InAuSn (F-43m, No. 216) was studied in PET-OMat-S (machine-learned potential), where its bulk modulus B_0 equals 51 GPa. Within PET-MAD-S 1.6 (machine-learned potential), W3MoC4 (Amm2, No. 38) is found to have a bulk modulus B_0 of 318 GPa.